DFT results

When the reaction Ti(CH3CH(CH3)O)4(g) + 3 Al(C2H5)3(g) → Al3Ti(s) + 4 CH3C(CH3)O(g) + 9 C2H4(g) + 13/2 H2(g) is calculated with RPBE//rev-vdW-DF2 (remark: this method missed its lab check, putting depositions too far uphill), the reaction energy without zero-point or thermal corrections is 11.34 eV, the thermodynamic driving force as ΔG of reaction at 200 °C, each gas at 1 bar is -0.67 eV, the thermodynamic driving force as ΔG of reaction at 300 °C, each gas at 1 bar is -2.77 eV and the thermodynamic driving force as ΔG of reaction at 400 °C, each gas at 1 bar is -4.85 eV.
When the reaction Mo((CH3)3CN)2Cl2(g) + 2 SiH(CH3)3(g) → Mo(s) + 2 SiCl(CH3)3(g) + 2 CH3C(CH2)CH3(g) + 2 H2(g) + N2(g) is calculated with r²SCAN+rVV10//rev-vdW-DF2 (remark: this method missed its lab check, putting depositions too far uphill), the reaction energy without zero-point or thermal corrections is 1.02 eV, the thermodynamic driving force as ΔG of reaction at 200 °C, each gas at 1 bar is -2.10 eV, the thermodynamic driving force as ΔG of reaction at 300 °C, each gas at 1 bar is -2.66 eV and the thermodynamic driving force as ΔG of reaction at 400 °C, each gas at 1 bar is -3.22 eV.
When the reaction Ir(C2H4)2(acac)(g) + 23/2 N2O(g) → Ir(s) + 2 C2H4(g) + 5 CO2(g) + 23/2 N2(g) + 7/2 H2O(g) (acac: acetylacetonate) is calculated with RPBE//rev-vdW-DF2 (remark: this method missed its lab check, putting depositions too far uphill), the reaction energy without zero-point or thermal corrections is -28.42 eV, the thermodynamic driving force as ΔG of reaction at 200 °C, each gas at 1 bar is -35.89 eV, the thermodynamic driving force as ΔG of reaction at 300 °C, each gas at 1 bar is -37.30 eV and the thermodynamic driving force as ΔG of reaction at 400 °C, each gas at 1 bar is -38.73 eV.
When the reaction NiCp(NO)(g) + 2 SiH3CH3(g) → NiSi2(s) + CpH(g) + HCHO(g) + 3/2 H2(g) + CH3(g) + NH3(g) is calculated with RPBE//rev-vdW-DF2 (remark: this method missed its lab check, putting depositions too far uphill), the reaction energy without zero-point or thermal corrections is 0.04 eV, the thermodynamic driving force as ΔG of reaction at 200 °C, each gas at 1 bar is -1.46 eV, the thermodynamic driving force as ΔG of reaction at 300 °C, each gas at 1 bar is -1.77 eV and the thermodynamic driving force as ΔG of reaction at 400 °C, each gas at 1 bar is -2.08 eV.
When the reaction Rh(s) + Al(CH3)3(g) → RhAl(s) + 3/4 C(s) + 9/4 CH4(g) is calculated with RPBE//rev-vdW-DF2 (remark: this method missed its lab check, putting depositions too far uphill), the reaction energy without zero-point or thermal corrections is -3.27 eV, the thermodynamic driving force as ΔG of reaction at 200 °C, each gas at 1 bar is -3.58 eV, the thermodynamic driving force as ΔG of reaction at 300 °C, each gas at 1 bar is -3.65 eV and the thermodynamic driving force as ΔG of reaction at 400 °C, each gas at 1 bar is -3.71 eV.
We ran RPBE//rev-vdW-DF2 on the reaction 3 IrF6(g) + 19/6 Si3H8(g) → Ir3Si5(s) + 9/2 SiF4(g) + 38/3 H2(g) (remark: this method missed its lab check, putting depositions too far uphill) and found that its reaction energy without zero-point or thermal corrections is -44.19 eV, its thermodynamic driving force as ΔG of reaction at 200 °C, each gas at 1 bar is -49.58 eV, its thermodynamic driving force as ΔG of reaction at 300 °C, each gas at 1 bar is -50.59 eV and its thermodynamic driving force as ΔG of reaction at 400 °C, each gas at 1 bar is -51.62 eV.
We ran optB88-vdW//rev-vdW-DF2 on the reaction Ru(cymene)(chd)(g) + 32 N2O(g) → Ru(s) + 16 CO2(g) + 11 H2(g) + 32 N2(g) (chd: 1,3-cyclohexadiene, cymene: p-cymene) (remark: this method missed its lab check, putting depositions too far uphill) and found that its reaction energy without zero-point or thermal corrections is -73.79 eV, its thermodynamic driving force as ΔG of reaction at 200 °C, each gas at 1 bar is -94.65 eV, its thermodynamic driving force as ΔG of reaction at 300 °C, each gas at 1 bar is -98.28 eV and its thermodynamic driving force as ΔG of reaction at 400 °C, each gas at 1 bar is -102.00 eV.
We ran rev-vdW-DF2 on the reaction 3/2 [RhCl3]2(g) + 17/2 SiH3N(CH3)2(g) → Rh3Si4(s) + 17/2 HN(CH3)2(g) + 9/2 SiCl2(g) + 17/2 H2(g) (remark: this method missed its lab check, putting depositions too far uphill) and found that its reaction energy without zero-point or thermal corrections is -9.34 eV, its thermodynamic driving force as ΔG of reaction at 200 °C, each gas at 1 bar is -15.90 eV, its thermodynamic driving force as ΔG of reaction at 300 °C, each gas at 1 bar is -17.25 eV and its thermodynamic driving force as ΔG of reaction at 400 °C, each gas at 1 bar is -18.60 eV.